Computed values

| formula | case | functional | remark | result |
|---|---|---|---|---|
| a-Si$_3$N$_4$ (4.3 F nm⁻², 4.3 NH nm⁻²) | etch step (*N)2(*NH)SiF + HCl(g) → (*N)(*NH)SiClF + *NH (HCl breaking the Si-N back bond (to *N)), central Si with r(Si–F) = 1.59 Å and r(Si–N) = 1.69, 1.80, 1.84 Å before reaction, scissile bond 1.80 Å, A$_{cell}$ = 1.16 nm² | r2SCAN+rVV10 | not checked against measurements; one patch of a glass that a learned potential made; one site of one small amorphous model; the surface is metastable, as it has a lower form | energy change on adsorption of the intact reactant (negative if bound) -0.40 eV; net energy change from non-interacting reactants to product at the preferred site among those tested -1.67 eV |
| α-cristobalite SiO2(101) with 4.9 NH2 per nm² | etch step (*O)3Si(NH2) + HCl(g) → (*O)2SiCl(NH2) + *OH (HCl breaking the Si-O back bond), 1.63 nm² cell | HSE06-D3(BJ)//r2SCAN+rVV10 with a CCSD(T) cluster correction | not checked against measurements; a proton is already shared or passed in the adsorbed state; the surface is metastable, as it has a lower form | energy change on adsorption of the intact reactant (negative if bound) -0.59 eV |
| OH/H-terminated Ge(100)-(2×1) (one of each per dimer, all OH on one side of the row) | etch step (*Ge)2(*GeH)Ge(OH) + H2O(g) → (*Ge)(*GeH)Ge(OH)2 + *GeH (H2O breaking the Ge-Ge back bond), reactive Ge, pre-reaction bond lengths O 1.80, Ge 2.44, Ge 2.45, Ge 2.52 Å, 2.45 Å bond broken, 1.28 nm² supercell | RPBE//r2SCAN+rVV10 | not checked against measurements | energy change on adsorption of the intact reactant (negative if bound) -0.29 eV; reaction energy ΔE$_r$ (product relative to isolated reactants) 0.70 eV |
| hydroxylated monoclinic HfO$_2$($\bar{1}$11) with 2.3×10¹⁴ cm⁻² terminal and 2.3×10¹⁴ cm⁻² bridging OH groups | reaction O-H* + Cu(dmap)2 → O-Cu(dmap)* + Hdmap (first ligand exchange; dmap = 1-dimethylamino-2-propoxo), in-plane supercell area 1.31 nm² | rev-vdW-DF2//r2SCAN+rVV10 | not checked against measurements | energy of adsorption before reaction, with negative values for bound states -1.74 eV; energy of reaction between isolated reactants and isolated products -0.32 eV; energy change from the separated reactants to the separated products, at the energetically preferred site found -1.09 eV; reaction energy excluding product desorption (separated reactants to adsorbed products) -2.08 eV; desorption energy of the volatile product 1.76 eV |